HSE06 on r²SCAN geometries run on low-density amorphous InGaZnO₄ (5.24 g/cm³), In atom (bonded to 5 O; to 6 O without the defect; 2.49 Å from the defect) at an O vacancy holding one H (charge +1; as H on metal; the missing O was bonded to 2 In, 1 Ga and 1 Zn; nearest metals Ga at 1.8 Å, Zn at 2.0 Å, In at 2.5 Å, In at 3.1 Å and In at 3.7 Å) (remark: such values missed their lab check, which had only other elements; a learned potential made the glass) finished: ¹¹⁵In quadrupolar coupling constant C_Q = -294 MHz